Computed values

Sn3GeS2Se6 (P3m1), ε_biax = -0.8% in the (0001) plane by rVV10 → E_strain 1.094 meV/atom, average in-plane stress (tensile positive) -0.888 GPa
ZrSe2I2 (C2/m), ε_biax = +1% in the (001) plane by rVV10 → E_strain 1.307 meV/atom, average in-plane stress (tensile positive) 0.628 GPa
Ir6Zn3Al2Ga (Immm), +2.4% shear strain between [001] and [010] by SevenNet-l3i5 (machine-learned potential) → E_strain 2.047 meV/atom, shear stress 1.969 GPa
In4As2NP (Cm), uniaxial strain ∥ [001]: +1% by r2SCAN → E_strain 0.583 meV/atom, stress along the uniaxial loading direction (positive for tension) 0.794 GPa
NaLiCdTiO4 (I-4), ε_biax = +3% in the (001) plane by CHGNet 0.3.0 (machine-learned potential) → E_strain 2.956 meV/atom, average in-plane stress (tensile positive) 1.134 GPa
L12 Fe3Pt (Pm-3m), ε_biax = -1.5% in the (111) plane by MACE-MPA-0 (machine-learned potential) → E_strain 6.099 meV/atom, average in-plane stress (tensile positive) -5.161 GPa
Ti4Pt4In2BiSb (I-4), uniaxial strain ∥ [110]: +1.5% by PET-OMAD-S (machine-learned potential) → E_strain 2.114 meV/atom, stress along the uniaxial loading direction (positive for tension) 2.296 GPa
yttrium niobium nitride (YNbN2) (P63/mmc), under biaxial strain of +4.5% in the (0001) plane, other dimensions fixed by r2SCAN → E_strain 82.10 meV/atom, average in-plane stress (tensile positive) 21.85 GPa
disilicon dinitride oxide (Si2N2O) (Cmc21), ε_biax = +1.6% in the (100) plane by PBEsol → E_strain 5.368 meV/atom, average in-plane stress (tensile positive) 4.496 GPa
SrLa2S2F4 (I4/mmm), -1% biaxial strain in the (001) plane by PET-MAD-S 1.6 (machine-learned potential) → E_strain 1.693 meV/atom, average in-plane stress (tensile positive) -1.534 GPa
RbCa2Cl5 (Immm), +1.2% shear strain between [010] and [100] by LDA → E_strain 0.104 meV/atom, shear stress 0.112 GPa
Pb5SeTe4 (C2/m), under biaxial strain of +3% in the (010) plane, other dimensions fixed by PET-OMat-S (machine-learned potential) → E_strain 16.61 meV/atom, average in-plane stress (tensile positive) 2.413 GPa
cesium zinc thallium fluoride (CsZnTlF4) (I4mm), +3% [001] uniaxial strain, lateral dimensions fixed by PBEsol → E_strain 1.018 meV/atom, stress along the uniaxial loading direction (positive for tension) 1.021 GPa
As2SSe2 (R-3m), -2.25% biaxial strain in the (0001) plane, other dimensions held by r2SCAN+D3(BJ) → E_strain 11.95 meV/atom, average in-plane stress (tensile positive) -3.984 GPa
In2AlP2As (I-4m2), ε_biax = -1.6% in the (001) plane by PET-OMAD-S+D3(BJ) (machine-learned potential) → E_strain 3.467 meV/atom, average in-plane stress (tensile positive) -1.486 GPa
intermetallic RhPd5 (P4/mmm), ε_biax = -3% in the (100) plane by PET-OMat-S (machine-learned potential) → E_strain 20.70 meV/atom, average in-plane stress (tensile positive) -7.306 GPa